We ran RPBE//r2SCAN+rVV10 on the reaction HfH3* + F* + SiH4(g) → HfH4* + SiH3F(g) at the added Hf atom (originally bonded to 6 F) on HfF4(100) with one added HfF4 unit (surface area of 1.52 nm² per cell) (remark: not checked against measurements) and found that its ligand-uptake reaction energy is -0.56 eV.

When the reaction Zr(C2H5)3* + F* + Zn(C2H5)2(g) → Zr(C2H5)4* + ZnF(C2H5)(g) at a top Zr atom (originally bonded to 6 F; already out on the surface, 6.4 Å from its lattice site) on fluorinated m-ZrO2(-111), F areal density 18.0 × 10¹⁴ cm⁻² (restructured surface, 1.33 nm² supercell) is calculated with r2SCAN+rVV10 (remark: not checked against measurements; includes a rearrangement of the surface; the surface has many rebuilt forms, and lower ones may exist; the surface is metastable, as it has a lower form), the ligand-uptake reaction energy is 1.91 eV.

We ran RPBE//r2SCAN+rVV10 on the reaction Y(HCOO)* + F* + HCOOH(g) → Y(HCOO)2* + HF(g) at a top Y atom (originally bonded to 8 F) on YF3(010) surface (surface area of 1.66 nm² per cell) (remark: not checked against measurements) and found that its ligand-uptake reaction energy is 0.37 eV.

When the reaction Si(hfac)2* + Hhfac(g) → Si(hfac)3* + H* (on O) at a top Si atom (originally bonded to 4 O) on amorphous SiO2 with 1.4 free OH per nm² (1.45 nm² cell) is calculated with rev-vdW-DF2//r2SCAN+rVV10 (remark: not checked against measurements; a state is an ion pair, not a neutral adsorbed molecule; a state may be metastable; another Si also takes a fifth neighbour, which the equation doesn't show; crowded by its periodic images; one patch of a glass that a learned potential made; the site is in a strained three-membered ring; the surface is metastable, as it has a lower form), the ligand-uptake reaction energy is -0.57 eV.

When the reaction Sr(C2H5)* + F* + Zn(C2H5)2(g) → Sr(C2H5)2* + ZnF(C2H5)(g) at a top Sr atom (originally bonded to 7 F) on SrF2(111) surface (surface area of 1.29 nm² per cell) is calculated with ωB97M-V//r2SCAN+rVV10 (remark: not checked against measurements), the ligand-uptake reaction energy is 1.97 eV.

When the reaction Al(OH)2* + F* + H2O(g) → Al(OH)3* + HF(g) at the added Al atom (originally bonded to 5 F) on α-AlF3(01-12) with a single AlF3 ad-unit (surface area of 1.92 nm² per cell) is calculated with rev-vdW-DF2//r2SCAN+rVV10 (remark: not checked against measurements; a state is an ion pair, not a neutral adsorbed molecule), the ligand-uptake reaction energy is 0.01 eV.

We ran r2SCAN+rVV10 on the reaction Mg* + F* + C2H6(g) → Mg(C2H5)* + HF(g) at a top Mg atom (originally bonded to 5 F) on MgF2(110) surface (surface area of 1.58 nm² per cell) (remark: not checked against measurements) and found that its ligand-uptake reaction energy is 3.63 eV.

When the reaction Sc* + F* + Si(CH3)3(OCH3)(g) → Sc(OCH3)* + SiF(CH3)3(g) at a top Sc atom (originally bonded to 6 F) on sixfold-coordinated site on ScF3(100) (surface area of 1.62 nm² per cell) is calculated with r2SCAN+rVV10 (remark: not checked against measurements), the ligand-uptake reaction energy is -0.23 eV.